Computed values

Mg2ScWO6 in C2/m
functional: r2SCAN
mean distance from Mg to its 5 nearest neighbours: 2.117 Å